Task: estimate the HISS result for a C dangling bond (backed by three C, a C on a Si site of the top layer) with N in place of the C near the interface of SiO2 on the polar faces of 4H-SiC (model 4) (1.1 Å into the 4H-SiC from interface 1, the Si face, (0001), of 4H-SiC against SiO2) (remark: one site in one model; the same calculation in HSE06 missed its lab check).
Answer: thermodynamic charge-state transition energy (+1/0) measured from the valence band top of 4H-SiC 1.05 eV